TiN(111), with a full layer of O in the places of the next N, and H on one O in three, carrying the product of Ru(chd)(CO)3 → Ru(chd)(CO)2* + CO, reaction Ru(chd)(CO)2* + H2 → RuH(chd)(CO)2* + H* (with that H on an atom that held the fragment), 0.93 nm² cell | optB88-vdW//r²SCAN+rVV10 (remark: not checked against measurements; other bonds change too) | reaction energy before product desorption, relative to the separated reactants 0.41 eV
a-HfO2 (6.7 OH/nm²), reaction O-H* + GaMe3 → O-GaMe2* + CH4 (GaMe3 = trimethylgallium) at a full inhibitor layer of (dimethylamino)trimethylsilane (bound by SiMe3(NMe2) + H* → SiC3H9* + C2H7N; 2.5 per nm²), less one molecule per cell,, supercell area 1.19 nm², p_gas = 10 Pa | transition-state theory on rev-vdW-DF2//r²SCAN+rVV10 (remark: not checked against measurements; one patch of a glass that a learned potential made; with estimated vibrations) | log10 of the net turnover frequency in s⁻¹ at 150 °C, neglecting competing reactions 3.7 | log10 of the net turnover frequency in s⁻¹ at 250 °C, neglecting competing reactions 2.6 | log10 of the net turnover frequency in s⁻¹ at 350 °C, neglecting competing reactions 1.9
β-Si3N4(0001) with Cl and NH coverages of 6.0 and 6.0 nm⁻², reaction HfCl4 → HfCl4 (which only trades Cl with the surface, and is left with no bond to it), supercell area 1.50 nm², p_gas = 10 Pa | transition-state theory on optB88-vdW//r²SCAN+rVV10 (remark: r2SCAN+rVV10 missed its lab check on sticking probabilities; a product has no bond to the surface, and might desorb; the product can fall back, so it assumes a further step that takes 1 s) | log10 of the net turnover frequency in s⁻¹ at 150 °C, neglecting competing reactions -14.9 | log10 of the net turnover frequency in s⁻¹ at 250 °C, neglecting competing reactions -12.1 | log10 of the net turnover frequency in s⁻¹ at 350 °C, neglecting competing reactions -10.3 | log10 of the net turnover frequency in s⁻¹ at 450 °C, neglecting competing reactions -9.9
a-SiO2 (4.1 OH/nm²), reaction O-H* + MoO2Cl2 → O-MoO2Cl* + HCl at a full inhibitor layer of phenylphosphonic acid (bound by PhPO3H2 + OH* → PC6H6O3* + H2O; 3.4 per nm²), less one molecule per cell,, slab cell with a surface area of 1.45 nm² | HSE06-D3(BJ)//r²SCAN+rVV10 (remark: not checked against measurements; one patch of a glass that a learned potential made; the slab has a lower form) | TS energy relative to separated reactants 0.02 eV | E_TS − E_IS, with the adsorbed state as initial state (IS) 1.56 eV | reaction energy before product desorption, relative to the separated reactants -0.01 eV | reaction energy from the separated reactants to the separated products -0.04 eV
pristine Ru(10-10), reaction MoCl5 → MoCl4* + Cl* at a full inhibitor layer of (dimethylamino)trimethylsilane (bound by SiMe3(NMe2) → SiC5H14N* + ½ H2; 2.2 per nm²), supercell area 0.92 nm², p_gas = 10 Pa | transition-state theory on rev-vdW-DF2//r²SCAN+rVV10 (remark: not checked against measurements; its electronic state is in doubt; r2SCAN+rVV10's magnetism here may be an artefact; with estimated vibrations) | E_a(from adsorbed state, 400 °C) in the Arrhenius rate law 0.46 eV | log10 of the rate constant from the adsorbed state in s⁻¹ at 400 °C 9.8 | log10 of the back-reaction rate constant in s⁻¹ at 400 °C 12.7 | log10 of the site-normalized forward reaction rate in s⁻¹ at 400 °C, treating the reaction as irreversible 4.1
W(110), with half a layer of O in threefold hollows (2×1), reaction [C2H6N]* + Ru(EtCp)2 → EtCp* + [C2H6N]Ru(EtCp) (Ru(EtCp)2 = bis(ethylcyclopentadienyl)ruthenium) at a full inhibitor layer of (dimethylamino)trimethylsilane (bound by SiMe3(NMe2) → SiC3H9* + C2H6N*; 1.2 per nm²), 1.70 nm² cell | rev-vdW-DF2//r²SCAN+rVV10 (remark: not checked against measurements; an inhibitor lifts off the surface, over an unknown barrier; from a constrained structure, not a true saddle) | TS energy relative to separated reactants 2.90 eV | E_TS − E_IS, with the adsorbed state as initial state (IS) 3.84 eV
hydroxylated m-ZrO2(-111) with 4.5 bridging OH/nm², reaction O-H* + Zr(NMe2)4 → O-Zr(NMe2)3* + HNMe2 (Zr(NMe2)4 = tetrakis(dimethylamido)zirconium) at a full inhibitor layer of acetylacetone (enol) (bound by Hacac + OH* → C5H7O2* + H2O; 3.0 per nm²), supercell area 1.33 nm², p_gas = 10 Pa | transition-state theory on HSE06-D3(BJ)//r²SCAN+rVV10 (remark: not checked against measurements; the inhibitors move aside, over an unknown barrier; with estimated vibrations) | log10 of the net turnover frequency in s⁻¹ at 150 °C, neglecting competing reactions -34.6 | log10 of the net turnover frequency in s⁻¹ at 250 °C, neglecting competing reactions -29.4 | log10 of the net turnover frequency in s⁻¹ at 350 °C, neglecting competing reactions -26.0
pristine Cu(111), reaction Ru(tmm)(CO)3 → Ru(tmm)(CO)2* + CO* (Ru(tmm)(CO)3 = tricarbonyl(trimethylenemethane)ruthenium) at a full inhibitor layer of trichloro(propyl)silane (bound by Si(nPr)Cl3 → SiC3H7Cl2* + Cl*; 2.0 per nm²), less one molecule per cell,, supercell area 1.48 nm², p_gas = 10 Pa | transition-state theory on r²SCAN+rVV10 (remark: not checked against measurements; a higher saddle may lie on the way; the inhibitors move aside, over an unknown barrier; with estimated vibrations) | log10 of the back-reaction rate constant in s⁻¹ at 250 °C 6.1
pristine Mo(110), reaction MoO2Cl2 → MoOCl2* + O* at a full inhibitor layer of CF3C2H4SH (bound by CF3C2H4SH → C3H4SF3* + ½ H2; 5.9 per nm²), less one molecule per cell,, slab cell with a surface area of 1.54 nm² | r²SCAN+rVV10 (remark: not checked against measurements; the inhibitors move aside, over an unknown barrier; the reference layer relaxed to a lower form; the top may be a constrained point on the way into the layer) | TS energy relative to separated reactants 0.36 eV | shift of the transition-state energy by the inhibitor, inhibited less uninhibited surface, each at its best site 5.52 eV